Calculated properties

crystal, space group, system, theory, ΔEf [eV]
Tl2Au4S3, Pmmn, "neutral S interstitial, 36-atom cell, from the pure elements", GGA-PBEsol, 0.83